When a Zn atom (bonded to 4 O; 2.85 Å from the defect) at interstitial H (charge +1; as a hydroxyl; nearest metals Zn at 2.4 Å, Zn at 2.4 Å, Zn at 2.6 Å, Ga at 2.8 Å and Zn at 2.8 Å) in amorphous phase of In-Ga-Zn-O with 1:3:6 cation stoichiometry is calculated with r2SCAN meta-GGA (remark: such values missed their lab check; a learned potential made the glass; includes a lasting rearrangement of the glass; the sign means little, as η is near 1), the ⁶⁷Zn C_Q is -30.1 MHz and the asymmetry parameter of the nuclear quadrupole interaction is 0.94.

When the band of the C-O stretch of O bonded to C and two Mo (the 3rd highest in wavenumber of 3 such; one mode per cell) at the reacting site after the step Ru(dmbd)(CO)3 → Ru(dmbd)(CO)2* + CO* (dmbd = 2,3-dimethylbutadiene) on bare Mo(110) surface (in-plane cell area of 1.1 nm²) is calculated with DFT (PBEsol) (remark: such values missed their lab check in r2SCAN+rVV10; the product may have lower forms), the harmonic wavenumber is 1097 cm-1.

When a Ga atom (bonded to 1 H at 1.92 Å and 4 N at 1.96 to 2.02 Å; bonded to the added H; 5.8 Å into the Al0.25Ga0.75N from the interface at the metal face (0001) of Al0.25Ga0.75N) at interstitial H (charge -1; 5.1 Å into the Al0.25Ga0.75N from the interface at the metal face (0001) of Al0.25Ga0.75N) in a stack of Si3N4 on the polar faces of Al0.25Ga0.75N is calculated with HSE06 hybrid DFT (remark: one small model of the interface), the ground-state Ga partial charge from intrinsic atomic orbitals is 0.83 e.

We ran r2SCAN meta-GGA on cleavage on the (10-10) plane of TaN (P-62m) (ε-phase structure, cut between atomic planes 1.50 Å apart, with Ta and N outermost on one side and Ta on the other) (remark: r2SCAN probably overstates the clean faces' magnetism) and found that its traction at a rigid opening displacement of 1.05 Å is 37.4 GPa, its traction at a rigid opening displacement of 1.4 Å is 21.5 GPa, its traction at a rigid opening displacement of 1.9 Å is 8.27 GPa, its traction at a rigid opening displacement of 2.6 Å is 3.61 GPa and its traction at a rigid opening displacement of 3.6 Å is 1.46 GPa.

When the band of the skeletal bend at N bonded to two C and Mg (mixed with the Mg-N stretch of N bonded to two C and Mg; rock of CH3 bonded to N; one mode per cell) at the reacting site after the step SiMe3(NMe2) → SiMe3* + NMe2* on clean MgO(100) slab (in-plane cell area of 1.4 nm²) is calculated with rev-vdW-DF2 (remark: not checked against measurements; the product may have lower forms), the infrared band strength per cell for out-of-plane polarisation is 7.2 km/mol.

When the S-Mn pair (S_N–Mn_Ga) in wurtzite gallium nitride (charge 0, spin 5/2, about Cs symmetry, nucleus: Ga with 3 N at 1.91 to 1.92 Å and 1 S at 2.23 Å, 3.72 Å from the atom with the most spin, mean of 2 alike) is calculated with DD-PBE0 on HSE06 geometries (remark: the isotropic part lacks core polarization), the Fermi contact term for ⁶⁹Ga is 3.87 MHz and the axial hyperfine coupling constant b of ⁶⁹Ga (with A∥ = a + 2b) is 0.52 MHz.

When the reaction Ru(dmbd)(CO)3(g) + 2 HCHO(g) → Ru(s) + 3 C2H2(g) + 5 CO(g) + 4 H2(g) (dmbd: 2,3-dimethylbutadiene) is calculated with rev-vdW-DF2 (remark: this method missed its lab check, putting depositions too far uphill), the electronic contribution to the reaction energy is 11.39 eV, the ΔG_rxn (200 °C, each gas at 1 bar) is 4.12 eV, the ΔG_rxn (300 °C, each gas at 1 bar) is 2.85 eV and the ΔG_rxn (400 °C, each gas at 1 bar) is 1.58 eV.

When a Si atom (in SiH3; bonded to 3 H, and to O of the surface) of reacted SiH3Cl (split into SiH3 (on O) and Cl (on Hf)) on clean (-111)-oriented monoclinic HfO2 surface (0.76 nm⁻² coverage) is calculated with HSE06 ΔSCF on r2SCAN+rVV10 geometries (remark: its lab check passed, but had no case like this; other products may be lower), the Si 2p3/2 BE (vs. E_vac of the adsorbate-free surface, one-point calibration to experiment) is 106.63 eV.

We ran LAK with a full core hole on r2SCAN geometries on an O atom (neighbours Zn at 1.90 Å (which has 4 O), Zn at 2.02 Å (4 O), Zn at 2.04 Å (4 O), In at 2.07 Å (5 O); 2.38 Å from the defect) at an O vacancy (charge +2; the missing O was bonded to 2 In and 2 Zn; nearest metals Zn at 2.3 Å, Zn at 2.4 Å, In at 2.5 Å, In at 2.6 Å and Zn at 2.9 Å) in indium zinc oxide (amorphous, 1 In per 3 Zn) (smeared by 1 eV, energy axis anchored to the peak position measured for ZnO) (remark: such values missed their lab check; a learned potential made the glass) and found that its onset energy of the oxygen K-edge NEXAFS spectrum at the 0.25 Mb level is 531.79 eV, its centroid energy of the O K-edge absorption spectrum between 528 and 548 eV is 538.66 eV, its O K-edge XAS peak position (1st of 3 peaks) is 533.1 eV, its energy of the 2nd of 3 peaks in the O K-edge XANES is 535.9 eV and its O K-edge XAS peak energy E_peak (3rd of 3) is 537.9 eV.

When antipolar orthorhombic (Pbca) HfO2 with Er on 6.25% of the cation sites and compensating vacancies on 1.56% of the O sites (clamped to the polar phase's (111) plane at -2% biaxial strain, in its own lowest orientation, one quasi-random Hf30Er2O63 cell) is calculated with DFT-LDA (remark: not checked against measurements), the minimum pseudocubic lattice parameter is 4.950 Å, the b_pc (a_pc ≤ b_pc ≤ c_pc) is 4.988 Å and the largest pseudocubic lattice parameter is 5.138 Å.

We ran r2SCAN+rVV10 on an m-Hf0.5Zr0.5O2 (001) slab in vacuum (P21/c, 6 cation layers) (planes alternating Hf and Zr, 2×1 in-plane supercell, unpassivated, 1 Sr substituting Hf plus 1 O vacancy per 53 Å² surface cell, dopants in the top cation layer at the lower-vacuum-level face of the undoped film) (remark: not checked against measurements; includes a lasting rearrangement of the host; the k-mesh can miss a band edge) and found that its ionization energy of the face with the higher pre-doping vacuum level is 7.96 eV, its ionization potential, face with the lower vacuum level before doping is 6.19 eV, its electron affinity of the surface that had the higher vacuum level before doping is 4.06 eV, its electron affinity of the surface that had the lower vacuum level before doping is 2.28 eV and its calculated energy band gap (counting any surface states) is 3.9 eV.

When a free-standing (112) slab of tetragonal (P42/nmc) ZrO2 with 8 cation layers (Miller indices referred to a 3.6 × 3.6 × 5.2 Å cell, 1 H2O adsorbed per 37 Å² surface cell on each side) is calculated with one-shot HSE06 on r2SCAN+rVV10 orbitals and geometries (remark: the same calculation in r2SCAN+rVV10 missed its lab check; the bare film is only metastable; it may have no barrier to the lower form; only metastable), the adsorption energy per H2O relative to the bare film (negative if favorable) is -2.177 eV.